Simulation summary

With SOGGA, we obtain for FeMn2Ni (I-4m2, no. 119) (remark: doubtful) a calculated Eg of 0.00 eV.
Calculations on the (010) surface plane of AgRhSr4 (C2/c, no. 15) (14.4 Å film) with DFT-HSE06 yield a calculated Eg of 0.00 eV.
Calculations on the (110) surface of VNiGa (I4mm) (3.8 Å film) with DFT-HSE06 yield a calculated Eg of 0.00 eV.
Calculations on the (100) surface of MgGa2GeN4 (I-42m) (11.4 Å film) with DFT-r2SCAN yield a calculated Eg of 0.36 eV.
With HSE12, we obtain for the (101) surface of TlAlPo2 (I4/mcm) (5.4 Å film) a calculated Eg of 1.79 eV.
With DFT-PBEsol, we obtain for CsHg2GaSe4 (I222) a calculated Eg of 1.29 eV.
With SCAN+rVV10, we obtain for the (010) surface plane of ordered Mg0.5Hg0.5S (Cm, no. 8) (4.1 Å film) a calculated Eg of 2.48 eV.
Calculations on Ni4PtU (R3m, no. 160) with DFT-PBEsol yield a calculated Eg of 0.00 eV.
With HSE12s+SOC, we obtain for a (100) film of SrScP (about 10 Å thick (on the ordered crystal's own axes)) a calculated Eg of 0.00 eV.
Calculations on the (110) surface plane of MoNi2Zn (P4/mmm, no. 123) (11.1 Å film) with DFT (LDA) yield a calculated Eg of 0.00 eV.
With HSE03+SOC, we obtain for the (100) surface plane of ordered LaP0.2As0.8 (Immm, no. 71) (8.6 Å film) (remark: doubtful) a calculated Eg of 0.28 eV.
Calculations on the (11-20) surface plane of GeSc2Te (R3m, no. 160) (5.9 Å film) with DFT-HSE06 (remark: doubtful) yield a calculated Eg of 0.30 eV.